DFT results

We ran PBEsol on MoCaB4 (P6/mmm) and found that its mass density is 5.04 g/cc and its DOS at the Fermi level is 0.20 per eV per atom.
When SnEu2Cl6 (P-3m1) is calculated with r²SCAN+rVV10, the mass density is 4.32 g/cc and the cohesive energy (E_coh) is 4.05 eV atom⁻¹.
When Ga2Li (P6_3/mmc) is calculated with r2SCAN, the mass density is 4.77 g/cc, the cohesive energy (E_coh) is 2.69 eV atom⁻¹ and the DOS at the Fermi level is 0.31 per eV per atom.
When PdRbPS4 (I4/mcm) is calculated with r²SCAN+rVV10, the mass density is 2.91 g/cc, the decomposition energy (negative if stable) is -4 meV/atom and the cohesive energy (E_coh) is 3.75 eV atom⁻¹.
We ran r2SCAN on Nb2Se (P4/nmm) and found that its mass density is 7.48 g/cc, its decomposition energy (negative if stable) is -20 meV/atom, its cohesive energy (E_coh) is 5.75 eV atom⁻¹ and its DOS at the Fermi level is 0.65 per eV per atom.
When Al2Re3MoB4 (Amm2) is calculated with HSE06, the mass density is 12.03 g/cc.
We ran r²SCAN+rVV10 on P4O6 (phosphorus trioxide) (P2_1/m) and found that its mass density is 2.46 g/cc, its decomposition energy (negative if stable) is 191 meV/atom and its cohesive energy (E_coh) is 4.75 eV atom⁻¹. Experimentally, P4O6 (P21/m) has a density of 2.135 g/cm³ (monoclinic) and a cohesive energy of 4.5538 eV per atom (enthalpy of atomisation at 298 K).
When PtW (Pmma) is calculated with r2SCAN, the mass density is 20.63 g/cc, the decomposition energy (negative if stable) is 18 meV/atom, the cohesive energy (E_coh) is 7.07 eV atom⁻¹ and the DOS at the Fermi level is 0.60 per eV per atom.
When PdTiSb (F-43m) is calculated with r2SCAN, the mass density is 7.60 g/cc, the decomposition energy (negative if stable) is 79 meV/atom, the cohesive energy (E_coh) is 4.34 eV atom⁻¹ and the DOS at the Fermi level is 0.74 per eV per atom.
We ran r²SCAN+rVV10 on BiCsSb (C2/m) and found that its mass density is 5.52 g/cc, its decomposition energy (negative if stable) is 61 meV/atom and its cohesive energy (E_coh) is 2.40 eV atom⁻¹.
When KTP-type NaTiO5As is calculated with r2SCAN, the mass density is 3.40 g/cc, the decomposition energy (negative if stable) is 31 meV/atom and the cohesive energy (E_coh) is 5.14 eV atom⁻¹.
We ran r2SCAN on Cd2Ca2N (R-3m) and found that its mass density is 4.67 g/cc, its decomposition energy (negative if stable) is 33 meV/atom, its cohesive energy (E_coh) is 2.80 eV atom⁻¹ and its DOS at the Fermi level is 0.26 per eV per atom.